Calculated properties

At the PBEsol level, the band of the O-O stretch of OH bonded to Hf and O (one mode per cell) at the reacting site after the step O-HfCl3* + H2O2 → O-HfCl2(OOH)* + HCl (earlier: HfCl4 binds at O-H and loses Cl as HCl) on SiO2(101) (α-cristobalite, 4.9 single silanols/nm²) (1.6 nm² cell) (remark: not checked against measurements; the product may have lower forms) shows a surface-normal component of the infrared intensity per cell of 28 km/mol.